Calculated properties

Crystal & Space group & System & Functional & Remark & Result \\
\hline
Sc8Ta & No. 139 & - & PET-MAD-S 1.6 (machine-learned potential) & - & elastic stiffness constant C44 36.66 GPa; ν_H 0.330; longitudinal sound velocity v_l (polycrystalline) 4.197 km s⁻¹; transverse sound velocity v_t of the polycrystalline aggregate 2.112 km s⁻¹; Debye temperature from elastic constants 244.5 K \\
(11-20)-oriented Hg2Zn3Se2Te3 surface & No. 160 & 6.5 Å film & HSE06 & - & avg. NN distance r_NN 2.537 Å; film thickness (nucleus to nucleus) 4.677 Å; shortest interatomic contact 2.392 Å \\
Ni3AuC & Pm-3m & Cu substituting for Au, 1 in 8 & HSE06 & doubtful: the cell isn't fully relaxed & substitution energy -3.0 eV \\
(100)-oriented beta-molybdenum monoboride surface & No. 63 & 7.8 Å film & HSE06 & - & density of states within about 0.2 eV of the Fermi energy 0.486 states/eV per atom \\
TaWS3Se & No. 1 & Bi atom occupying a Se lattice site (next to 2 Ta and 1 W), 1 in 4 & SOGGA & doubtful: it includes the strain energy of another functional's geometry & substitution energy 1.4 eV \\
Sc3HfCu2 & P4/mmm & (110) surface, 9.0 Å film & HSEsol+SOC & doubtful: it includes the strain energy of another functional's geometry & surface energy γ 1.4 J/m2 \\
ZnIn6SiN8 & No. 111 & Sn atom occupying a Si lattice site, 1 in 4 & r2SCAN & - & lattice parameter a 4.868 Å; c 9.714 Å; average distance from the dopant site to its 4 nearest neighbors 2.069 Å; relative change in volume per atom 1.664 % \\
(001)-oriented Sc3SeS2 surface & No. 71 & 22.2 Å film & LDA & doubtful: it includes the strain energy of another functional's geometry & surface energy γ 1.5 J/m2 \\